Calculated properties

[r²SCAN+rVV10] ReO₂Cl₂ (C2/m, No. 12): D_calc = 5.07 g/cc, decomposition energy (negative if stable) = 48 meV atom⁻¹, cohesive energy Ec = 4.57 eV/atom
[GGA-PBE] SrPtTe (F4̄3m, No. 216): D_calc = 8.23 g/cc, decomposition energy (negative if stable) = 302 meV atom⁻¹, cohesive energy Ec = 4.08 eV/atom, density of states at the Fermi level = 0.04 per eV per atom
[r²SCAN] Rb4Sr(O2)3 (P3): D_calc = 4.21 g/cc, cohesive energy Ec = 3.28 eV/atom
[r²SCAN+U+rVV10] Mn(HCO₂)₂ (P2₁/c, No. 14): D_calc = 2.61 g/cc, decomposition energy (negative if stable) = 164 meV atom⁻¹
[GGA-PBE] lead selenide (PbSe) (I4/m, No. 87): D_calc = 6.06 g/cc, decomposition energy (negative if stable) = 95 meV atom⁻¹, cohesive energy Ec = 3.25 eV/atom; vs measured: PbSe (Fm-3m): density = 8.15 g/cm³ (300 K), cohesive energy = 523 kJ/mol (heats of formation)
[r²SCAN] LiHB₂O₄ (Pc, No. 7): D_calc = 2.74 g/cc, decomposition energy (negative if stable) = 38 meV atom⁻¹, cohesive energy Ec = 5.70 eV/atom
[PBE+D3] C₃H₂N₂Cl₁₂ (P1, No. 1): D_calc = 1.80 g/cc
[r²SCAN+rVV10] copper(I) chloride (CuCl) (P4̄3m, No. 215): D_calc = 4.46 g/cc, cohesive energy Ec = 3.27 eV/atom; vs measured: CuCl (F-43m): density = 4.19 g/cm³, cohesive energy = 143 kcal/mol (four-coordinate structure)
[r²SCAN+rVV10] KCaAs (Pnma, No. 62): D_calc = 2.85 g/cc, cohesive energy Ec = 3.11 eV/atom
[r²SCAN] YNi2B2C (I4/mmm): D_calc = 6.18 g/cc, decomposition energy (negative if stable) = -29 meV atom⁻¹, cohesive energy Ec = 6.13 eV/atom, density of states at the Fermi level = 0.55 per eV per atom
[r²SCAN] Li₂Mg₅B₄N₈ (I222, No. 23): D_calc = 1.84 g/cc, decomposition energy (negative if stable) = 58 meV atom⁻¹, cohesive energy Ec = 4.98 eV/atom
[r²SCAN+U] DyYFe₂O₆ (Pmc2₁, No. 26): D_calc = 6.77 g/cc, decomposition energy (negative if stable) = 0 meV atom⁻¹